Calculated properties

rev-vdW-DF2 predicts that RuO3(OH)* on Ru(10-11) (remark: this method missed its lab check; a bond is so stretched that an adsorbate may be little more than its pieces) has a formation energy referenced to solid Ru and gas-phase H2O and H2 of -0.26 eV.